Computed values

Calculations on the point defect Mo_Al in α-AlF3 with DD-RSH-CAM yield a r_min(Mo–F), charge state q = -2 of 1.99 Å and a molybdenum displacement from the lattice site in the -2 charge state of 0.78 Å.